First-principles data

[DFT (r2SCAN)] tetragonal TiAu2 (space group #139), aluminum dopant on a gold site, 1 in every 18 substituted: substitution energy = 0.63 eV
[DFT (r2SCAN)] L10 VIr (space group P4/mmm), Al substituting for Ir, 1 in 16: substitution energy = -0.10 eV
[r²SCAN-L] ZrNbSi2As2 (space group P4mm), Hf substituting for Zr, 1 in 4 (remark: doubtful: it includes the strain energy of another functional's geometry): substitution energy = 0.22 eV
[DFT (r2SCAN)] orthorhombic Fe3Ni5 (space group #65), zinc dopant on a nickel site (site 2 of 3), 1 in every 20 substituted (remark: doubtful: it includes the strain energy of another functional's geometry): substitution energy = 0.29 eV